DFT results

compound, space group, case, functional, remark, result
cubic hafnium dioxide, -, -, LDA, -, hole effective mass (harmonic mean over directions) 0.705 m_e
Ag6AsPS6, "R3, #146", +2.4% [0001] uniaxial strain, PBEsol, -, "hole effective mass (harmonic mean over directions) 0.521 m_e; ΔE vs. the undeformed cell 0.324 meV atom⁻¹; uniaxial stress (+ tensile, − compressive) 0.221 GPa"
SnGeN2, Ima2, -0.5% biaxial strain in the (001) plane, PBE, -, hole effective mass (harmonic mean over directions) 0.625 m_e; ΔE vs. the undeformed cell 0.551 meV atom⁻¹; direction-averaged in-plane stress σip (positive for tension) -1.132 GPa
TiSnS4, "P3m1, #156", -, LDA, doubtful: the gap is so narrow that the bands may be inverted, hole effective mass (harmonic mean over directions) 0.715 m_e
stannous iodide, -, freestanding sheet, MS2, -, hole effective mass (harmonic mean over directions) 0.950 m_e
CuPt-ordered InAlP2, "R3m, #160", "(0001) biaxial strain, ε = -1.2%", PW91, -, hole effective mass (harmonic mean over directions) 0.274 m_e
LaH2F, P6/mmm, -, LDA, doubtful, hole effective mass (harmonic mean over directions) 0.172 m_e
Mg3CdZn4O8, "Pm, #6", -, r2SCAN, -, hole effective mass (harmonic mean over directions) 0.917 m_e